Simulation summary

## a-HfO$_2$ with an OH site density of 6.7 sites/nm², acetone adsorbed, 1.19 nm² cell
HSE06-D3(BJ)//r2SCAN+rVV10 results
remark: not checked against measurements; one patch of a glass that a learned potential made
molecular adsorption energy, E(surface + molecule) − E(surface) − E(molecule): -1.08 eV

## clean (100) surface of TiN, reaction MoCl5 → MoCl4* + Cl* at a full inhibitor layer of CF3C2H4SH (bound by CF3C2H4SH → C3H4SF3* + ½ H2; 5.6 per nm²), 1.78 nm² cell, gas at 10 Pa
transition-state theory on optB88-vdW//r2SCAN+rVV10 results
remark: not checked against measurements; from a constrained structure, not a true saddle; the final products' energy is unknown; the top may be a constrained point on the way into the layer; with estimated vibrations
common logarithm of the net per-site reaction rate in s⁻¹ at 250 °C, competition from other reactions ignored: -47.7
common logarithm of the net per-site reaction rate in s⁻¹ at 400 °C, competition from other reactions ignored: -37.5
common logarithm of the net per-site reaction rate in s⁻¹ at 550 °C, competition from other reactions ignored: -31.0